DFT results

GaMo₂C MAX phase, +2% strain applied along the [11̄00] axis by PBEsol (remark: without LO-TO splitting) → top optical phonon 625 cm-1
ordered YIn₀.₅Ga₀.₅ (Amm2) by r2SCAN (remark: doubtful) → mean Fermi velocity 3.042 10⁵ m/s
TlAgSSe (I2₁2₁2₁) by WC (remark: doubtful: it includes the strain energy of another functional's geometry) → energy of formation -0.15 eV/atom
magnesium boron nitride (P4/mmm), -1.5% (001) biaxial strain by PBEsol → energy relative to the unstrained cell 4.487 meV/atom, mean in-plane stress, positive in tension -4.545 GPa
AuTa₄ (I4/m), (110) in-plane biaxial strain of +2%, no out-of-plane cell relaxation by EAM (force field) (remark: doubtful: it relaxed to a cell whose proportions differ from the given one's by over 8%; without LO-TO splitting) → top optical phonon 140 cm-1
W2NbC2Si (Amm2) by optPBE-vdW → calculated band gap 0.00 eV
Cs4OI2 (I4/mmm) by PBEsol → energy of formation -1.45 eV/atom
AlGaCdSSe₃ (P1) by TM (remark: doubtful: the cell isn't fully relaxed) → energy of formation -0.72 eV/atom
ZrTiS₃Se (Pm) by HSE06+D3 → volume 22.0 Å³/atom
thallium indium disulfide (R3m) by PBEsol (remark: doubtful) → mean electron mass 0.25 m_e
NdRh2Pt3 (Cmmm) by PBEsol+U → spin polarisation near the Fermi level 2.01 %, largest spin moment on one atom 3.018 μB
In₂CaTe₄ (I4/m) by PBEsol (remark: without LO-TO splitting) → top optical phonon 189 cm-1
Fr₃HCl₂ (P3̄m1) by r2SCAN → volume 42.3 Å³/atom
SnCGe₂ (P4̄m2) by r2SCAN → calculated band gap 0.00 eV
AuRb₂F (R3̄m) by TPSS → volume 32.2 Å³/atom
SnInSb₂ (Cmmm) by PET-MAD-S 1.6 (machine-learned potential) → lowest optical phonon at the zone centre (negative if imaginary) -77.20 cm⁻¹
NbTaMoC₃ (P4mm) by r2SCAN → density of states within about 0.4 eV of the Fermi level 0.433 states/eV per atom
Sn₄SSeTe₂ (R3̄m) by LDA → bulk modulus 55 GPa
Mg2CdZnTe4 (Pmm2) by PBEsol+U → energy of mixing from Cd3ZnTe4 and Mg3ZnTe4 in the Pmm2 structure 2.163 meV/atom
ZnSc2InN (P4/mmm) by PBEsol → longitudinal speed of sound in a polycrystal 5.815 km/s, transverse speed of sound in a polycrystal 3.408 km/s, elastic Debye temperature 443.9 K
GeSiO4 (I-4) by r2SCAN → volume 15.3 Å³/atom
NiZrGe₂ (P4/nmm) by r2SCAN → volume 16.2 Å³/atom
Be2Al2Si2P3N3 (P1) by r2SCAN (remark: doubtful: differences from other cells or methods may come from unequal k-meshes, smearings or other settings) → mean electronic relative permittivity 7.602
LiScAuAl (F-43m) by PBEsol → mean electron mass 0.83 m_e